DFT results

Si hopping along Si⁰-Si²⁺-O at a Si(111)/SiO2 interface, model A (entry 28: Si-Si 2.46 Å, Si-O-Si 136°) at -2.0% strain was studied in HSE06, where its formation energy relative to the atom in crystalline Si equals 2.52 eV and its energy change in the hop equals 1.00 eV.